n = 2 Ruddlesden–Popper Ba$_{3}$Hf$_{2}$S$_{7}$, +1.2% [110]/[001] shear strain / HSE06 / calculated electronic band gap 1.47 eV
HfSi$_{3}$C$_{4}$ [Amm2, #38], Amm2-ordered / r2SCAN+rVV10 / volume per atom 11.7 Å3/atom
Fe$_{3}$Co$_{3}$Ni$_{4}$ [P3m1, #156] / HSE06 / volume per atom 11.8 Å3/atom
Ba4Zr3Se10 [I4/mmm] / SevenNet-l3i5 (machine-learned potential) / formation energy per atom -1.66 eV/atom
Co$_{2}$AlPb$_{2}$ [P$\bar{3}$m1, #164] / r²SCAN / volume per atom 19.6 Å3/atom
InGaB$_{4}$ [Immm, #71] / r²SCAN / D(E) averaged from about 0.2 eV below to about 0.2 eV above E$_{F}$ 0.205 states/eV per atom
NaAg3HfTe4 [P-43m], +2.4% uniaxial strain along [001] / r²SCAN / m$_{e}$* 1.18 m₀
Mg$_{2}$FePtO$_{6}$ [R$\bar{3}$, #148] / SevenNet-0 (machine-learned potential) / lowest optical phonon frequency at Γ (imaginary shown as negative) 153.0 cm⁻¹
Na$_{2}$UO$_{3}$ [C2/m, #12] / r²SCAN / largest atomic spin magnetic moment 1.646 Bohr magnetons
In$_{3}$Al$_{2}$NSb$_{4}$ [C2, #5] / PBEsol / calculated electronic band gap 0.00 eV
LiCdBr$_{3}$ [C2/m, #12] / r2SCAN+D3(BJ) / volume per atom 29.0 Å3/atom
Pb$_{4}$ZnSe$_{3}$Te$_{2}$ [R$\bar{3}$m, #166] / PBE0 / calculated lowest direct band-gap energy E$_{dir}$ 1.392 eV
KLiNb2S6 [R3] / HSE06 / calculated lowest direct band-gap energy E$_{dir}$ 2.023 eV
Ag2ScAlSTe3 [P1], on the lattice of Ag2AlGaSTe3 / PBEsol / hole effective mass (harmonic mean over directions) 0.677 m₀
Ga2Hf2O7 [C2/m] / HSE06 / volume per atom 12.5 Å3/atom
InGaAlN$_{3}$ [P$\bar{4}$m2, #115], Pmm2 configuration, 40% heteroatomic pairs / r²SCAN (remark: doubtful: a label or description may not fit the structure that was computed) / relative energy taking the Pmm2 atomic ordering with 60% unlike-species pairs as zero 3.915 meV/atom